Crystal & Space group & measured & Theory & Result \\
\hline
TiGeO$_3$ & R-3 & - & DFT-r2SCAN & mass density 3.86 g/cm^3; E$_{hull}$ (compound itself excluded from the hull) 94 meV atom⁻¹; cohesive energy 5.86 eV/atom \\
Y$_2$Sc$_3$S$_2$ & I4/mmm & - & DFT-r2SCAN & mass density 3.80 g/cm^3; E$_{hull}$ (compound itself excluded from the hull) 19 meV atom⁻¹; cohesive energy 5.02 eV/atom; density of states at the Fermi level 0.70 per eV per atom \\
lead hexaselenohypodiphosphate (Pb$_2$P$_2$Se$_6$) & R-3 & Pb2P2Se6 (monoclinic, P21/c): density = 6.13 g/cm³ (X-ray) & r2SCAN+rVV10 & mass density 5.68 g/cm^3; E$_{hull}$ (compound itself excluded from the hull) 44 meV atom⁻¹; cohesive energy 3.32 eV/atom \\
PmErCl$_6$ & P-6 & - & DFT-r2SCAN & mass density 4.48 g/cm^3; E$_{hull}$ (compound itself excluded from the hull) 32 meV atom⁻¹ \\